Calculations on Cs2Se [P63/mmc] (at 0.5 GPa) with rVV10 yield an electron band mass of 0.27 m0.
Calculations on orthorhombic TaNbO5 [Pmn2_1] (-1.5% biaxial strain in the (001) plane) with GGA-PBE yield a computed lowest direct band-gap energy E_dir of 2.767 eV.
With PW91, we obtain for tetragonal NiAg3 [P4/mmm] an avg. Fermi velocity v_F of 5.435 10⁵ m/s.
With LDA, we obtain for Y3AlO6 [R-3] a heat of formation of -3.7 eV atom⁻¹.
Calculations on tetragonal Al3PAs2 [I-4m2] with GGA-PBEsol yield a Debye temperature from elastic wave velocities of 420.6 K.
Calculations on monoclinic chromium(II) bromide [C2/m] (at 1.5 GPa) with LDA (remark: not the ground state; doubtful: it relaxed to a cell whose proportions differ from the given one's by over 8%) yield a mean atomic volume of 22 A^3/atom.
Calculations on hexagonal Si2CGe [P-6m2] (at 3 GPa) with LDA yield a mean atomic volume of 17 A^3/atom.
With HSE, we obtain for a sheet of VOCl (+1% biaxial strain in its plane) (remark: doubtful: this k-mesh is coarse for a metal) an EA of 4.7 eV.
With PBEsol+U, we obtain for orthorhombic WRuO4 [Cmmm] (at 8 GPa) an electronic DOS in a window of about ±0.2 eV centered on the Fermi energy of 0.432 states/eV per atom.
Calculations on a nanosheet of SnGeSb4Te8 (+1% biaxial strain in its plane) with HSE yield an EA of 4.2 eV.
With r²SCAN, we obtain for trigonal CoCuGa3 [P3m1] (on the lattice of CoCuAl3) a computed band gap of 0.0 eV.
With GGA-PBE, we obtain for yavapaiite-type BaGeP2O8 (remark: doubtful) a hole effective mass (harmonic mean over directions) of 2.209 m0.
With rev-vdW-DF2, we obtain for monoclinic SnGeSeTe [Pm] (+1.6% uniaxial strain along [010]) a cell length a of 4.547 Å, a unit cell dimension b of 4.236 Å, a unit-cell parameter c of 11.63 Å, a density of 5.899 g/cm3, an average nearest-neighbor distance ⟨d_NN⟩ of 2.733 Å and a shortest Te–neighbor distance in the first coordination shell of 2.748 Å.
In experiments on unstrained GaN (wurtzite, P63mc), the band gap is 3.4 eV (at Γ). With GGA-PBE, we obtain for alpha-gallium nitride (-0.75% biaxial strain in the (0001) plane) a computed lowest direct band-gap energy E_dir of 1.730 eV.
With PET-OMat-S (machine-learned potential), we obtain for monoclinic Co4NiIrCu2 [P2/m] a softest optical mode frequency at q = 0 (negative if unstable) of 79.87 cm^-1.
Calculations on orthorhombic Ni3Fe [Pmmn] (+4.5% shear strain between [100] and [001]) with GGA-PBE yield a computed band gap of 0.0 eV.